Computed values

At the BEEF-vdW level, a Zr-on-W substitution (15-fold site) in W$_{5}$Si$_{3}$ [C2/c] (1 in 20) shows a density of states within about 0.4 eV of the Fermi level of 0.526 states/eV per atom.
According to BEEF-vdW, a neutral Cu antisite on the Pt site (next to 4 Hf and 8 Pt) in HfPt$_{6}$Cu [P4/mmm] (32-atom cell) has a density of states within about 0.4 eV of the Fermi level of 0.756 states/eV per atom.